DFT-HSE06 predicts that gallium arsenate (GaAsO4) (I-4) has a calculated minimum direct band gap of 5.793 eV.
ωB97X gives AgGa5Te8 (P-42m) a calculated minimum direct band gap of 5.197 eV.
DFT-r2SCAN gives Sc2InAl3N6 (P-3m1) (under biaxial strain of +0.8% in the (0001) plane) a calculated minimum direct band gap of 2.474 eV.
HSE06+D3(BJ) gives germanium disulfide (GeS2) (P42/nmc) a calculated minimum direct band gap of 2.550 eV.
r2SCAN+D3(BJ) predicts that magnesium hexafluorostannate (MgSnF6) (P312) has a calculated minimum direct band gap of 6.289 eV.
GW (G₀W₀@HSE06) gives C40 chromium disilicide (P6222) (+4.5% uniaxial deformation along [11-20]) a calculated minimum direct band gap of 0.915 eV. Experiment gives unstrained CrSi2 (P6222) a smallest direct gap of 0.67 eV (optical absorption).
DFT-PBEsol predicts that HfOsIrAl (F-43m) (on the lattice of TiOsIrAl) has a calculated minimum direct band gap of 0.568 eV.
HISS gives BaScSiF (P4/nmm) (under biaxial strain of -0.75% in the (100) plane) (remark: doubtful: the k-points may have missed a band edge, or a crossing of bands) a calculated minimum direct band gap of 1.671 eV.